Task: estimate the DFT (PBEsol) result for monoclinic ordered In₀.₈Al₀.₂N (No. 12) (under biaxial strain of +2% in the (001) plane).
Answer: volume 12.1 Å³/atom